First-principles data

With r2SCAN, we obtain for bulk diffusion of Al in Cu (remark: this method missed its lab check) an E_m(Al_Cu–V_Cu) of 0.76 eV.